Simulation summary

r2SCAN+rVV10 gives a gain peak (mostly the C-H stretch of CH bonded to two C and Ir) in the infrared difference spectrum (after less before, reacting groups only, field normal to the surface, 20 cm-1 line width) of the step O-H* + Ir(MeCp)(chd) → O-Ir(chd)* + MeCpH (chd = 1,3-cyclohexadiene) on hydroxylated α-cristobalite SiO2(101) (single silanols, 4.9 OH/nm²) (in-plane cell area of 1.6 nm²) (remark: such values missed their lab check in r2SCAN+rVV10; the product may have lower forms) a ν̃_harm of 3175 cm⁻¹.